Calculated properties

SrCu$_{3}$P$_{2}$ (C2/m) was studied in DFT-r2SCAN, where its elastic constant (C46) equals 4.6 GPa.

La$_{2}$NiPdCu (P2$_{1}$/m) was studied in DFT-r2SCAN, where its quadrupole coupling size (Pd) equals 193 MHz, its highest NQR line (Pd) equals 55.2 MHz, its field gradient Vzz (Cu) equals -1.11 ×10²¹ V/m², its field gradient's asymmetry (Cu) equals 0.99, its quadrupole coupling size (Cu) equals 5.91 MHz and its highest NQR line (Cu) equals 3.41 MHz.

Within DFT-r2SCAN, YMn6Ge6 (P6/mmm) (remark: metallic, and in good metals electrons carry most of the heat) is found to have an electronic thermal conductivity by Wiedemann Franz at 300 K (PBEsol) of 10 W/(m K), a bulk over shear modulus of 1.37, a longitudinal sound speed of 5.90 km/s, a transverse sound speed of 3.59 km/s, a mean sound speed of 3.96 km/s, a Debye temperature of 483 K and a minimum lattice thermal conductivity of 1.2 W/(m K).

Within DFT-HSE06, K$_{2}$NiRh$_{2}$Se$_{6}$ (C2/m) is found to have a computed least direct gap of 1.27 eV, a computed band gap with spin-orbit coupling of 0.87 eV and a computed least direct gap with spin-orbit coupling of 1.10 eV.

Nb4AgAu5 (P4/mmm) was studied in DFT-r2SCAN, where its elastic constant (C11) equals 247 GPa, its elastic constant (C12) equals 126 GPa, its elastic constant (C13) equals 141 GPa, its elastic constant (C33) equals 245 GPa, its elastic constant (C44) equals 85.7 GPa and its elastic constant (C66) equals 36.6 GPa.

BiAlO$_{3}$ (Pmc2$_{1}$) was studied in DFT-r2SCAN, where its mean electron mass equals 0.36 m_e.

Within DFT-r2SCAN, Sr$_{2}$Au$_{3}$Zn$_{5}$ (Ibam) is found to have a volume of 21 Å³/atom.

Ca$_{2}$HfTiO$_{6}$ (P2$_{1}$/c) was studied in DFT-r2SCAN, where its electrons per atom (filled shells, Hf 5d) equals 1.8, its band centre from the valence band top (filled shells, Hf 5d) equals -2.83 eV, its electrons per atom (filled shells, Ti 3d) equals 1.9, its band centre from the valence band top (filled shells, Ti 3d) equals -2.86 eV, its electrons per atom (filled shells, O 2p) equals 5.1 and its band centre from the valence band top (filled shells, O 2p) equals -1.77 eV.